DFT results

According to WC, Ti2V2C3 (R3m) (at 6 GPa) has a DOS within ~0.2 eV of E_F of 0.471 states/eV per atom. At the r²SCAN level, trigonal Hf3ZrBi2P2 (P3m1, no. 156) shows a c33 of 200.3 GPa, a c44 of 103.7 GPa, a Poisson's ratio (Hill) of 0.256, a longitudinal wave velocity of the polycrystalline aggregate of 4.428 km s⁻¹, a transverse elastic wave velocity in the polycrystal of 2.538 km s⁻¹ and a Debye temperature from elastic constants of 302.1 K.